Simulation summary

DD-PBE0 gives MnZrCa₂O₆ in Fm-3m, No. 225 (keeping the Sr₂ZrMnO₆ lattice) a magnetic moment of 0.30 μB per atom. rVV10 predicts that Mo₃NbS₂Se₆ in P3m1, No. 156 has a wavenumber of the lowest-lying optical phonon at the Brillouin zone centre (negative if imaginary) of 15.31 cm^-1.